DFT results

We ran LDA on tetragonal Al6PAs3Sb2 (space group P-4m2) and found that its hole mass (harmonic mean over directions) is 0.221 m_e.

We ran PBEsol on monoclinic calcium orthosilicate (space group P2_1/m) (remark: doubtful) and found that its hole mass (harmonic mean over directions) is 2.788 m_e.

When rock-salt sodium bromide (space group Fm-3m) is calculated with LDA, the hole mass (harmonic mean over directions) is 0.891 m_e.

When rhombohedral Ca2LaNbO6 (space group R-3) is calculated with WC, the hole mass (harmonic mean over directions) is 2.761 m_e.